DFT results

Q: What does HSE06 hybrid DFT give for allochalcoselite (PbCu$_{6}$O$_{2}$(SeO$_{3}$)$_{2}$Cl$_{5}$)?
A: The calculated band gap is 2.37 eV.

Task: estimate the r2SCAN meta-GGA result for Sr$_{2}$Au$_{2}$Ga (#15).
Answer: mean Bader charge (Sr) 1.35 e, mean Bader charge (Au) -1.19 e and mean Bader charge (Ga) -0.32 e

Q: What does r2SCAN meta-GGA give for CaPdZn (Pnma)?
A: The interband ε2 (3 eV) is 6.7 and the interband ε2 (5 eV) is 3.3.

Task: estimate the r2SCAN + SOC result for AgNi$_{2}$S$_{4}$ (#227).
Answer: spin magnetisation 0.10 T

Task: estimate the r2SCAN+rVV10 result for the 121Sb nuclear gamma resonance (NGR) spectrum of Sr$_{2}$LaIn$_{2}$Sb$_{4}$ (#12).
Answer: mean isomer shift against InSb 0.11 mm/s

Q: What does r2SCAN+U give for KCo$_{2}$ScF$_{8}$ (#12)?
A: The energy of formation is -3.05 eV/atom.

Task: estimate the r2SCAN meta-GGA result for Sr$_{2}$IrC (#122).
Answer: nearest neighbours (Ir–C) 1.93 Å and nearest neighbours (Sr–C) 2.79 Å

Task: estimate the r2SCAN meta-GGA result for Nb$_{6}$CP$_{2}$ (#12).
Answer: reflectance (450 nm) 53 %, reflectance (550 nm) 54 %, reflectance (633 nm) 56 % and reflectance (650 nm) 57 %

Task: estimate the r2SCAN+U result for MnO$_{2}$ (#84).
Answer: hole mass (in the ab plane) 5.3 m_e and hole mass (along c) 4.7 m_e

Q: What does r2SCAN meta-GGA give for Rb$_{2}$Ag(SCN)$_{3}$ (#14)?
A: The electrons per atom (filled shells, Rb 4p) is 6.0, the band centre from the valence band top (filled shells, Rb 4p) is -9.86 eV, the electrons per atom (filled shells, Ag 4d) is 9.9, the band centre from the valence band top (filled shells, Ag 4d) is -2.53 eV, the electrons per atom (filled shells, C 2p) is 2.2 and the band centre from the valence band top (filled shells, C 2p) is -4.34 eV.

Task: estimate the r2SCAN+rVV10 shifted to the HSE06 gap result for Cs3La2CeSe6 (C2/m).
Answer: refractive index at 589 nm (perpendicular to the ab plane) 2.06, refractive index at 589 nm (along a) 2.13 and refractive index at 589 nm (along b) 2.13

Q: What does r2SCAN+U give for Sr$_{2}$UPuO$_{6}$ (#14)?
A: The magnetisation is 0.44 T.

Task: estimate the r2SCAN meta-GGA result for TaMnCoIr (#47).
Answer: electrons per atom (filled shells, Ta 5d) 4.1, band centre from the Fermi level (filled shells, Ta 5d) -3.65 eV, electrons per atom (filled shells, Mn 3d) 5.5, band centre from the Fermi level (filled shells, Mn 3d) -3.18 eV, electrons per atom (filled shells, Co 3d) 7.8 and band centre from the Fermi level (filled shells, Co 3d) -2.75 eV

Q: What does r2SCAN+rVV10 give for Cs2PuS3 (P21/m)?
A: The energy of formation is -1.69 eV/atom.

Q: What does HSE06 hybrid DFT give for Mg(OH)F (#19)?
A: The calculated band gap is 7.70 eV.

Task: estimate the r2SCAN meta-GGA result for Ni6Cu2Al (P42/mnm).
Answer: mean Bader charge (Ni) -0.27 e, mean Bader charge (Cu) -0.21 e and mean Bader charge (Al) 2.01 e